At the HSE06 level, Cl on O's site next to Cl on O's site in α-Al2O3 in R-3c (remark: at or just beyond a band edge in HSE06) shows an acceptor level (0/-) above Ev of 8.31 eV and an acceptor level (0/-) below Ec of -0.20 eV. At the r2SCAN+rVV10 with HSE06 band edges level, Ga on In's site in InGa3As4 in P-43m (in the growth that favours it most) (remark: Its formation energy is below zero at every Fermi level, so either the crystal takes up this defect in bulk, or a competing phase that would limit it isn't listed) shows a defect formation energy E^f for a mid-gap Fermi level of -0.16 eV. At the r2SCAN with HSE06 band edges level, Sm on the In site in Ba₂InO₃F in P4/nmm (at the defect's most favorable μ limit) shows an E_f(q = +1, EF = E_VBM) of 0.09 eV and an E_f(q = 0, EF = E_VBM) of 0.30 eV. At the r²SCAN level, a dilute Mn impurity in Fe4Pt in I4/m, #87 (remark: it replaces Fe) shows a solution energy at the solubility limit of 0.94 eV, a change in volume on solute incorporation of 2.0 Å³ per solute atom and a magnetic moment of the solute atom of 3.5 μ_B. At the r²SCAN level, the (101) surface plane of melilite-type Pr2Be2GeO7 (Pr termination above 2 O) shows a surface energy γ of 1.60 J/m^2. At the r2SCAN+U level, the (001) surface plane of Ba2NiF6 in I4/mmm, #139 (NiF2 termination above F and, on the other side, F termination above Ba) shows a mean surface excess energy per unit area of 0.75 J/m^2, a depth of empty surface states below the conduction band minimum of 1.04 eV and an average isotropic surface stress (positive = tensile) of 1.9 N/m. According to r2SCAN+rVV10, the (111) surface plane of C16H20CoN14S2 in P-1, #2 (S (out of HNS) termination above CH, HN (out of HNS) and CH2) has a magnetic moment within the atomic spheres of the uppermost Co atoms of 2.54 μ_B. At the r2SCAN with HSE06 band edges level, a Na_Ba center in Ba(PF6)F in P-1, #2 (remark: further charges may be stable) shows an emission FWHM at 300 K for electron capture in charge state 0 of 1.02 eV.